[r2SCAN+rVV10] P6_3/mcm Zr5Al3C(10-10)/Imma NiFe2O4(100) [spinel (110)] stack (remark: this method failed a lab check: work of separation): interface separation energy = 3.54 J/m2
[r2SCAN+rVV10] Fm-3m NiSi2(111)/P6_3/mmc SrAgP(0001) stack (remark: this method failed a lab check: work of separation): interface separation energy = 1.27 J/m2